Simulation summary

Ir(111) with 8.8 F/nm² on the terrace, etch step *IrF3 + *F → IrF4(g) (the Ir is an adatom, and takes F from the terrace), cell area 1.02 nm² by r2SCAN+rVV10 (remark: not checked against measurements; the open-shell product is less sure) -> effective barrier including desorption, defined as the largest rise from any state to a later state 3.20 eV